{"formula": "As4 Ga5 Sb1", "sg": "R3m", "case": "+1.2% uniaxial strain along [0001]", "xc": "DFT (PBEsol)", "lattice parameter c [Å]": 50.48, "density ρ [g/cm^3]": 5.323, "average nearest-neighbor distance [Å]": 2.480, "minimum first-shell distance around Sb [Å]": 2.565, "longest Sb–neighbour distance in the first coordination sphere [Å]": 2.661, "⟨ε⊥⟩ [%]": -0.225}
{"formula": "In1 Ti1", "sg": "P4/mmm", "case": "+0.75% uniaxial strain along [100]", "xc": "DFT (PBEsol)", "lattice parameter c [Å]": 4.173, "density ρ [g/cm^3]": 7.351, "average nearest-neighbor distance [Å]": 2.956, "minimum first-shell distance around In [Å]": 2.956, "longest In–neighbour distance in the first coordination sphere [Å]": 2.980, "⟨ε⊥⟩ [%]": -0.204}
{"formula": "Cs6NiCdO2", "sg": "P-6m2", "case": "-1% biaxial strain in the (10-10) plane", "xc": "DFT (PBE)", "lattice parameter c [Å]": 7.221, "density ρ [g/cm^3]": 3.773, "average nearest-neighbor distance [Å]": 3.110, "minimum first-shell distance around Cs [Å]": 2.833, "longest Cs–neighbour distance in the first coordination sphere [Å]": 2.865, "(10-10) out-of-plane strain [%]": 0.777}
{"formula": "Ge1 Pt2 Si1", "sg": "P4/mmm", "case": "at 4 GPa", "xc": "DFT (PBE)", "remark": "doubtful", "lattice parameter c [Å]": 6.841, "longest Pt–neighbour distance in the first coordination sphere [Å]": 2.998}
{"formula": "S4 V1 W1", "sg": "P-6m2", "case": "-1.5% biaxial strain in the (10-10) plane", "xc": "PBE+D3(BJ)", "lattice parameter c [Å]": 11.68, "density ρ [g/cm^3]": 6.087, "average nearest-neighbor distance [Å]": 2.363, "minimum first-shell distance around V [Å]": 2.331, "longest V–neighbour distance in the first coordination sphere [Å]": 2.343, "(10-10) out-of-plane strain [%]": 0.399}
{"formula": "N7 Ti6 Zr1", "sg": "R-3m", "case": "+0.75% uniaxial strain along [1-100]", "xc": "DFT (PBE)", "lattice parameter c [Å]": 52.05, "density ρ [g/cm^3]": 5.663, "average nearest-neighbor distance [Å]": 2.140, "minimum first-shell distance around Zr [Å]": 2.254, "longest Zr–neighbour distance in the first coordination sphere [Å]": 2.259, "⟨ε⊥⟩ [%]": -0.188}
{"formula": "Ba2 Nb1 O6 Sn1", "sg": "P4/mmm", "case": "-1.5% biaxial strain in the (001) plane", "xc": "DFT (PBEsol)", "remark": "doubtful", "lattice parameter c [Å]": 8.364, "longest O–neighbour distance in the first coordination sphere [Å]": 2.170, "(001) out-of-plane strain [%]": 0.536}
{"formula": "YScInN3", "sg": "I4mm", "case": "-1% biaxial strain in the (100) plane", "xc": "DFT (r2SCAN)", "lattice parameter c [Å]": 13.91, "density ρ [g/cm^3]": 6.289, "average nearest-neighbor distance [Å]": 2.254, "minimum first-shell distance around N [Å]": 2.222, "longest N–neighbour distance in the first coordination sphere [Å]": 2.476, "(100) out-of-plane strain [%]": 0.570}